Computed values

## N on O's site in amorphous InGaZnO4 (cooled at 270 K/ps), at an O site originally bonded to Ga at 1.89 Å, Zn at 2.04 Å, Zn at 2.04 Å, Zn at 2.10 Å
HISS results
remark: a learned potential made the glass; not checked against measurements, and a related check on crystals missed; a single hole may be bound too weakly; one site in one model; may include the glass's own relaxation
effective correlation energy U: -0.25 eV

## Si dangling bond back-bonded to three C atoms near the SiO2/4H-SiC(11-20) interface, d = 0.8 Å into 4H-SiC from interface 1
TASK results
remark: one site in one model; the same calculation in HSE06 failed its lab check
effective Hubbard correlation energy U of the defect at charge 0: 1.46 eV